MACE-MPA-0 (machine-learned potential) predicts that Au4CdHf (C2/m) has an enthalpy of formation of -0.37 eV/atom.
LDA predicts that AgTe2Y (C2/m) (remark: doubtful: it includes the strain energy of another functional's geometry) has an enthalpy of formation of -0.87 eV/atom.
AM05 predicts that FeSbTe (P2_1/c) (remark: doubtful: it includes the strain energy of another functional's geometry) has an enthalpy of formation of -0.22 eV/atom.
r²SCAN gives NbWCo6 (P-3m1) (remark: doubtful: it includes the strain energy of another functional's geometry) an enthalpy of formation of 0.04 eV/atom.
r2SCAN+SOC gives Ti4SnSiN2 (P-6m2) an enthalpy of formation of -1.23 eV/atom.
WC predicts that Sc2ZrO (P63/mmc) (remark: doubtful: it includes the strain energy of another functional's geometry) has an enthalpy of formation of -1.55 eV/atom.
BLYP gives ordered Mg0.8Hg0.2Se (R-3m) (remark: doubtful: it includes the strain energy of another functional's geometry) an enthalpy of formation of -1.08 eV/atom.
PBEsol gives Re8V (I4/mmm) an enthalpy of formation of 0.16 eV/atom.
r²SCAN predicts that BiNaSn (P6_3mc) has an enthalpy of formation of -0.23 eV/atom.
r²SCAN gives Ca2Cu2Hg3 (C2/m) an enthalpy of formation of -0.28 eV/atom.
HSE06 predicts that PbPtTi (F-43m) has an enthalpy of formation of -0.66 eV/atom.
LDA predicts that AlAs3Ga4N2 (R3m) has an enthalpy of formation of -0.35 eV/atom.
PET-MAD-S 1.6 (machine-learned potential) gives Au4Ga4Se7Te (P3m1) (remark: doubtful: it includes the strain energy of another functional's geometry) an enthalpy of formation of -0.14 eV/atom.
vdW-DF-C09 gives Br2ClCs4H (P2/m) an enthalpy of formation of -1.81 eV/atom.
HSE06 predicts that AgAuCu4Y6 (I4/mmm) has an enthalpy of formation of -0.38 eV/atom.
PBEsol gives Fe4Ga5Ni (P4/mmm) an enthalpy of formation of -0.19 eV/atom.
MACE-MPA-0 (machine-learned potential) gives Pt7Cu (Fm-3m) an enthalpy of formation of -0.07 eV/atom.
PET-OMat-S (machine-learned potential) predicts that MgN2Sc6Zn (R32) (remark: doubtful) has an enthalpy of formation of -0.90 eV/atom.
r²SCAN predicts that Cu2CdSnSe4 (Ama2) has an enthalpy of formation of -0.38 eV/atom.
MACE-MPA-0 (machine-learned potential) gives Fe2MnNi5 (Cmmm) an enthalpy of formation of -0.06 eV/atom.
PET-OMat-S (machine-learned potential) predicts that HfFe4Cu (F-43m) has an enthalpy of formation of -0.10 eV/atom.
SCAN+rVV10 gives In2La2MgZn (Cmcm) (remark: doubtful: it includes the strain energy of another functional's geometry) an enthalpy of formation of -0.47 eV/atom.
r²SCAN predicts that SrMg2P2O8 (P-3) has an enthalpy of formation of -2.99 eV/atom.
MACE-MPA-0 (machine-learned potential) gives BaO3Pd (P6_3mc) an enthalpy of formation of -1.57 eV/atom.